Computed values

Formula & System & Functional & Remark & Ta 4f7/2 binding energy (referenced to the Fermi level, calibrated to one measured line) [eV] \\
\hline
TaN(100) (cubic, clean, distorted) & surface Ta atom (bonded to 5 N, and to N of the adsorbate; 0.5 Å below the adsorbate-free surface's top heavy atom; one of 2 alike) beside intact adsorbed Sn(NMe2)4, coverage 0.65 × 10¹⁴ cm⁻² & RPBE ΔSCF on r²SCAN+rVV10 geometries & its lab check passed, but had no case like this; the thin slab distorts; the surface is metastable, as it has a lower form; the slab is probably too thin, so it may be 0.4 eV off; its calibration, in a metal, may not carry over; at best metastable, as a reacted form is lower & 23.75 \\